| compound | symmetry | theory | heat of formation [eV atom⁻¹] |
|---|---|---|---|
| GdMgAg | P-62m | DFT-r2SCAN | -0.25 |
| CsScS2 | R-3m | r2SCAN+rVV10 | -2.01 |
| Ni3(PO4)2 (nickel phosphate) | Cmce | r2SCAN+U | -1.97 |
| Y5Ga2Al | I4/mcm | DFT-r2SCAN | -0.53 |